Calculated properties

HSE06 hybrid DFT gives Na substituting for Pd in PdSe2 in Pa-3 (1 in 8) a substitutional energy of -0.92 eV.
PET-OMat-S (machine-learned potential) gives Cu substituting for Rh (14-fold site) in Rh3NiAl4 in P4/mmm (1 in 12) a substitutional energy of 1.79 eV.
DFT (PBEsol) gives mercury at the cadmium position (Hg_Cd) (next to 4 S) in trigonal CdZn3S3Se in P3m1 (1 out of 8) a substitutional energy of 0.92 eV.
DFT (PBEsol) gives As substituting for Sb in InGa3P3Sb in Pmm2 (1 in 4) a substitutional energy of -0.59 eV.
DFT (PBEsol) gives hydrogen at the oxygen position (H_O) (5-fold site) in orthorhombic calcium orthostannate in Pbam (1 out of 32) a substitutional energy of 5.07 eV.
DFT (PBEsol) gives cadmium at the zirconium position (Cd_Zr) (15-fold site) in Mn5Si3-type Zr5Si3 in P6_3/mcm (1 out of 20) a substitutional energy of 1.89 eV.
HSE06 hybrid DFT predicts that gold at the iridium position (Au_Ir) in monoclinic Mg2Ir2Si in C2/m (1 out of 12) has a substitutional energy of 1.69 eV.
r2SCAN meta-GGA gives copper at the cobalt position (Cu_Co) in monoclinic Fe7Co2PtNi4 in P2/m (1 out of 4) a substitutional energy of 0.26 eV.